DFT results

At the optB88-vdW//rev-vdW-DF2 level, AlCp adsorbed on Al/Sc-terminated Al3Sc(111) (remark: the same calculation in rev-vdW-DF2 missed its lab check) shows a formation energy (against AlCp(g)) of -1.67 eV and a formation energy with Al(s), CH₄(g) and H₂(g) as reference states of 4.92 eV.
According to optB88-vdW//rev-vdW-DF2, Ti(NH₂)Cl adsorbed on TiN(100) exposing both N and Ti atoms (remark: the same calculation in rev-vdW-DF2 missed its lab check) has a ΔEf [Ti(s), HCl(g), NH₃(g), H₂(g) reference] of -3.12 eV.
According to r2SCAN+rVV10//rev-vdW-DF2, SiH₃ on Si-terminated tetragonal MoSi₂(112) with 7.3 preadsorbed O atoms per nm² (A = 1.24 nm²) (remark: the same calculation in rev-vdW-DF2 missed its lab check on clean surfaces; the surface itself rearranges; the layer rearranges into a lower form than its reference; the layer has a lower arrangement that the search missed; may include a further rebuilding of the surface) has a formation energy referenced to gas-phase SiH₄ and H₂ of -1.03 eV and a change in adsorbate binding energy from the clean surface (positive = weakened, negative = strengthened) of -0.18 eV.
According to rev-vdW-DF2, RuF adsorbed on Al-terminated RuAl(100) (remark: this method missed its lab check; some starts fell apart, so it may be short-lived) has a formation energy with Ru(s), HF(g) and H₂(g) as reference states of 0.27 eV.
According to RPBE//rev-vdW-DF2, Al(CH₃)Br on Mo(321) (remark: the same calculation in rev-vdW-DF2 missed its lab check; some starts fell apart, so it may be short-lived) has a ΔEf [Al(s), HBr(g), CH₄(g), H₂(g) reference] of -1.88 eV.
According to r2SCAN+rVV10//rev-vdW-DF2, Ta(CH₃)(NH)Cl₂ adsorbed on the N-terminated (101̄1) surface of ε-TaN (remark: the same calculation in rev-vdW-DF2 missed its lab check; some starts fell apart, so it may be short-lived) has a formation energy relative to Ta(s), CH₄(g), HCl(g), NH₃(g) and H₂(g) of -5.87 eV.
At the rev-vdW-DF2 level, cyclo-C(CH₃)CH₂CH₂CH₂CH₂_ads at the Pt(111) surface (remark: this method missed its lab check) shows a formation energy referenced to gas-phase CH₄ and H₂ of 3.65 eV.
According to PBEsol, a rhodium vacancy (VRh) in rhodium (Rh) in Fm3̄m (larger 256-site supercell) (remark: the same calculation in r2SCAN missed its lab check on diffusion in compounds, but not in pure metals) has a defect formation energy, ΔEf of 2.03 eV.
According to r2SCAN, V_O in a-InGaZnO₄ (averaged across sites, EF at the CBM, relative to half the O₂ energy) (remark: a learned potential made the glass; not checked against measurements) has a formation energy at charge +2 of 3.04 eV.
At the optB88-vdW//rev-vdW-DF2 level, CHCHCHC on Cu(111) (remark: the same calculation in rev-vdW-DF2 missed its lab check) shows a formation energy referenced to gas-phase CH₄ and H₂ of 6.33 eV.
According to HISS, the hydrogen interstitial (H_i) in the vicinity of the interface between HfO₂/SiO₂ and Si₀.₅Ge₀.₅(001) coherently strained to silicon (6.7 Å into the Si0.5Ge0.5 from interface 1, the upper (001) face of Si0.5Ge0.5 against SiO2, bonded to 1 Ge + 1 Si at charge +1, bonded to 1 Si at charge -1, Fermi level at the VBM of Si0.5Ge0.5, against H2 molecules) (remark: one site in one model; not checked against measurements) has a formation energy of the defect with charge q = 0 of 1.86 eV and a formation energy of the defect with charge q = -1 of 2.11 eV.
At the HISS level, H_i near the SiO₂/Si₀.₇₅Ge₀.₂₅(001) interface, Si₀.₇₅Ge₀.₂₅ coherently strained to Si (6.8 Å into the Si0.75Ge0.25 from interface 2, bonded to 1 Ge + 1 Si at charge +1, bonded to 1 Si at charge -1, Fermi level at the VBM of Si0.75Ge0.25, against H2 molecules) (remark: one site in one model; its depth differs with its charge; not checked against measurements) shows a formation energy of the defect with charge q = -1 of 2.42 eV.
According to r2SCAN+rVV10//rev-vdW-DF2, CoCl on the Si-terminated (111) surface of CoSi₂ precovered with 8.1 Cl/nm² (A = 1.12 nm²) (remark: the same calculation in rev-vdW-DF2 missed its lab check on clean surfaces; the layer rearranges into a higher form than its reference, and a lower one may exist) has a formation energy with Co(s), HCl(g) and H₂(g) as reference states of 1.18 eV and a change in adsorbate binding energy from the clean surface (positive = weakened, negative = strengthened) of 2.23 eV.
According to RPBE//rev-vdW-DF2, Ru(EtCp) adsorbed on Ru(0001) (remark: the same calculation in rev-vdW-DF2 missed its lab check) has a formation energy with Ru(s), CH₄(g) and H₂(g) as reference states of 7.75 eV.
According to RPBE//rev-vdW-DF2, Al(CH₃)I adsorbate on Al₃Ti(110), Al-terminated (remark: the same calculation in rev-vdW-DF2 missed its lab check) has a ΔEf [Al(s), CH₄(g), HI(g), H₂(g) reference] of -1.07 eV.
At the r2SCAN+rVV10//rev-vdW-DF2 level, Ti(cyclo[CCHCHCHCH])(CH3)2Cp adsorbed on Si-terminated C54-TiSi2(111) (remark: the same calculation in rev-vdW-DF2 missed its lab check) shows a formation energy with Ti(s), CH₄(g) and H₂(g) as reference states of 12.04 eV.